* Li₄Pa₃S₈ (C2): DFT (r2SCAN) distance between the nearest lithium and sulfur atoms 2.39 Å, distance between the nearest protactinium and sulfur atoms 2.73 Å
* F₆MoRb (Immm): r2SCAN+U cell volume per atom 26 Å3/atom
* LaSe₆Tb₂Tl₃ (C2/m): r2SCAN+rVV10 conduction-band effective mass 0.91 mₑ
* MgSnSr (Pnma): DFT (r2SCAN) calculated band gap including spin-orbit coupling 0.00 eV
* As₄CdMgSn₂ (I4̄): r2SCAN+rVV10 electric field gradient Vzz at As -18.3 ×10²¹ V/m², quadrupole asymmetry parameter for arsenic 0.66, As quadrupolar coupling constant CQ (absolute value) 138 MHz, max. NQR freq. (As) 73.7 MHz
* C₆H₁₄F₄HfN₂O₂ (C2/c): r2SCAN+rVV10 shifted to the HSE06 gap refractive index in the long-wavelength limit 1.57, electronic dielectric constant 2.46, refractive index n (λ = 589 nm) 1.58, birefringence in the long-wavelength limit 0.066, birefringence at 589 nm 0.075, constringence 51
* Ca₂CoGa₆ (P3̄m1): DFT (r2SCAN) net spin moment 0.0 μ_B/atom
* MnCoZn (P3m1): DFT (r2SCAN) CIELAB lightness L* 77, a* coordinate in CIELAB color space 2, b* coordinate in CIELAB colour space 1, chroma (C*ab) 2
* SrIr2 (Fd-3m): DFT (r2SCAN) reflectance (λ = 450 nm) 66 %, reflectance (λ = 550 nm) 73 %, reflectance (λ = 633 nm) 70 %, reflectance (λ = 650 nm) 69 %
* Y4CoAg3 (P4/mmm): DFT (r2SCAN) stiffness matrix element C11 110 GPa, stiffness matrix element C12 47.5 GPa, stiffness matrix element C13 56.9 GPa, stiffness matrix element C33 108 GPa, stiffness matrix element C44 35.6 GPa, stiffness matrix element C66 34.6 GPa
* Co₁₇Th₂ (R3̄m): DFT (r2SCAN) net spin moment 1.4 μ_B/atom [experiment: saturation moment per atom = 1.27 μB (Th2Zn17 type, 0 K)]
* sodalite-type Mg₄N₁₂P₆S: DFT (r2SCAN) phosphorus 3p occupation number per atom 1.4, centroid of the occupied P 3p PDOS (E_VBM = 0) -6.48 eV, nitrogen 2p occupation number per atom 4.5, centroid of the occupied N 2p PDOS (E_VBM = 0) -3.10 eV, sulfur 3p occupation number per atom 5.5, centroid of the occupied S 3p PDOS (E_VBM = 0) -1.16 eV